According to r²SCAN on HSE06 geometries, V_O–Cl_O in monoclinic ZrO2 (charge 0, spin 1/2, on the O site with 3 Zr at a mean 2.09 Å and the O site with 3 Zr at a mean 2.09 Å, about C1 symmetry, nucleus: Zr with 7 O at 2.06 to 2.25 Å, 3.36 Å from the atom with the most spin) (remark: hardly checked against measurements for such a metal; the orbital term is left out, and may be large; the isotropic part lacks core polarization; in a test radical the isotropic part was over 25% off the all-electron value) has a ⁹¹Zr anisotropic hyperfine coupling constant b (A∥ = a + 2b) of 0.74 MHz.